Simulation summary

## (311)-oriented Rh3Ga surface [No. 221], 11.4 Å thick film
PBEsol results
specific surface energy: 2.18 J m⁻²

## (110)-oriented Co3Cu4 surface [No. 44], 10.1 Å thick film
r2SCAN results
specific surface energy: 1.77 J m⁻²

## (10-11)-oriented Pt3Zn2 surface [No. 166], 9.7 Å thick film
r2SCAN results
specific surface energy: 1.75 J m⁻²

## (100)-oriented PdAuSn6Sb2 surface [No. 5], 17.4 Å thick film
PET-MAD-S 1.6 (machine-learned potential) results
remark: doubtful: the cells may differ in a second way, such as a distortion that only some of them made, so their differences needn't come from the stated change
specific surface energy: 0.29 J m⁻²

## (100)-oriented Ru2CuAl6 surface [No. 12], 12.5 Å thick film
r2SCAN results
specific surface energy: 1.70 J m⁻²

## (11-20)-oriented NbMoN surface [No. 156], 7.7 Å thick film
WC results
remark: doubtful: it includes the strain energy of another functional's geometry
specific surface energy: 2.65 J m⁻²

## CaHOAt [C2/m], (010) surface, 10.4 Å film
PBEsol results
specific surface energy: 0.34 J m⁻²

## Y2PtAg [P4/mmm], (110) surface, 7.4 Å film
SCAN+rVV10 results
remark: doubtful: it includes the strain energy of another functional's geometry
specific surface energy: 1.27 J m⁻²

## (010)-oriented MoPt2SiGe2 surface [No. 26], 9.3 Å thick film
PET-OMAD-S (machine-learned potential) results
specific surface energy: 2.64 J m⁻²

## Pt3Pd [P63/mmc], (0001) surface, 9.3 Å film
HSE06 results
remark: doubtful: it includes the strain energy of another functional's geometry
specific surface energy: 1.31 J m⁻²

## (110)-oriented La3Zn2Al surface [No. 123], 5.2 Å thick film
r²SCAN+SOC results
specific surface energy: 0.85 J m⁻²

## (100)-oriented Ca2CdBi2 surface [No. 36], 4.7 Å thick film
vdW-DF2 results
remark: doubtful: it includes the strain energy of another functional's geometry
specific surface energy: 0.55 J m⁻²

## (110)-oriented K2NaZnF6 surface [No. 225], 8.8 Å thick film
BEEF-vdW results
remark: doubtful: it includes the strain energy of another functional's geometry
specific surface energy: 0.53 J m⁻²

## (110)-oriented Ti5Pd surface [No. 123], 8.2 Å thick film
HSE12s results
remark: doubtful: it includes the strain energy of another functional's geometry
specific surface energy: 1.83 J m⁻²

## (10-10)-oriented Hf6VAs2 surface [No. 189], 19.1 Å thick film
r²SCAN+SOC results
remark: doubtful: it includes the strain energy of another functional's geometry
specific surface energy: 1.54 J m⁻²

## (110)-oriented Rb2HgO2 surface [No. 139], 8.7 Å thick film
PBEsol results
specific surface energy: 0.16 J m⁻²

## InGaAl2P4 [I-42m], (100) surface, 5.6 Å film
r2SCAN results
specific surface energy: 1.09 J m⁻²

## (110)-oriented VMn5Ga4 surface [No. 123], 6.0 Å thick film
PBEsol results
remark: doubtful
specific surface energy: 1.85 J m⁻²

## (311)-oriented Po surface [No. 221], 8.0 Å thick film
PBEsol results
specific surface energy: 0.32 J m⁻²

## (001)-oriented Sc4BBi2 surface [No. 139], 7.5 Å thick film
LDA results
remark: doubtful: it includes the strain energy of another functional's geometry
specific surface energy: 0.68 J m⁻²

## (001)-oriented Ti3MoPt surface [No. 63], 8.8 Å thick film
r2SCAN results
specific surface energy: 2.26 J m⁻²

## (110)-oriented alpha-Co2Si surface, 5.8 Å thick film
PBEsol results
specific surface energy: 2.80 J m⁻²

## (110)-oriented β-Ni2P2O7 surface, 9.9 Å thick film
r²SCAN+rVV10 results
remark: not the ground state; doubtful: it includes the strain energy of another functional's geometry
specific surface energy: 0.78 J m⁻²

## (110)-oriented Pd8Si2S surface [No. 12], 7.6 Å thick film
TM results
remark: doubtful: it includes the strain energy of another functional's geometry
specific surface energy: 1.57 J m⁻²

## (010)-oriented PdAuAg4 surface [No. 12], 8.1 Å thick film
optPBE-vdW results
remark: doubtful: it includes the strain energy of another functional's geometry
specific surface energy: 1.08 J m⁻²

## PdAl [P213], (110) surface, 6.9 Å film
optB88-vdW results
remark: doubtful: it includes the strain energy of another functional's geometry
specific surface energy: 1.73 J m⁻²

## (11-20)-oriented Zr2Nb2C3 surface [No. 166], 8.0 Å thick film
HSE06 results
remark: doubtful: it includes the strain energy of another functional's geometry
specific surface energy: 2.88 J m⁻²

## AuCu2Zn [I4/mmm], (100) surface, 3.8 Å film
r2SCAN results
specific surface energy: 1.38 J m⁻²

## (100)-oriented BaAu2Sn2 surface [No. 129], 9.5 Å thick film
vdW-DF3-opt2 results
remark: doubtful: it includes the strain energy of another functional's geometry
specific surface energy: 0.75 J m⁻²

## (100)-oriented PdNi2 surface [No. 71], 6.5 Å thick film
MEAM (force field) results
specific surface energy: 1.82 J m⁻²

## K2CaBr4 [C2/m], (100) surface, 18.3 Å film
HSE06 results
specific surface energy: 0.14 J m⁻²

## (001)-oriented PdAu4Ag4 surface [No. 139], 6.0 Å thick film
HSE06 results
remark: doubtful: it includes the strain energy of another functional's geometry
specific surface energy: 1.00 J m⁻²